Simulation summary

compound; system; theory; remark; result
P-substituted 2H-MoSe2 (P63/mmc, 1.56% of Se replaced, N_P = 5.0×10²⁰ cm⁻³); non-SOC calculation, bulk layered phase, ordered array of charge-neutral dopants, undoped lattice constants from r2SCAN+rVV10; r2SCAN on r2SCAN+rVV10 geometries; not checked against measurements; "magnetic moment per dopant 0.15 μB; magnetic moment on P 0.02 μB; magnetic moment on P's neighbors 0.04 μB"
hexagonal La2O3; C atom occupying a La lattice site (CLa), M_tot = 1 μ_B at q = -2, M_tot = 2 μ_B at q = -3, metastable state at q = -3; DD-r2SCAN; "it has rearranged away from the named sites; one charge is never the lowest (negative U); the same atoms are lower as another defect; one vibration describes it poorly; from an extrapolated curve; such barriers missed their lab check, and real ones can be far lower"; "classical capture barrier from the configuration-coordinate curves (electron capture at charge -2) 0.04 eV; Marcus capture barrier (electron capture at charge -2) 0.05 eV"
As1 Ga1; Ga–S defect pair (GaAs–SAs), charge 0, spin 1/2, about C1 symmetry, nucleus: As with 4 Ga at 2.45 to 2.49 Å, 3.94 Å from the atom with the most spin; PBEsol on HSE06 geometries; "sensitive to the k-mesh; the isotropic part lacks core polarization; in a test radical the isotropic part was over 25% off the all-electron value"; "isotropic ⁷⁵As hyperfine coupling a 47.3 MHz; axial ⁷⁵As hyperfine coupling b (A∥ = a + 2b) 21.1 MHz"
CH3O adsorbed on Mo(321) in the presence of 1.2 preadsorbed ethylbenzene molecules per nm²; 1.67 nm² cell, PhEt: ethylbenzene; rev-vdW-DF2; "this method missed its lab check on clean surfaces; the clean surface's cell may differ in width"; change in adsorption energy from the clean surface (positive if weaker) 0.02 eV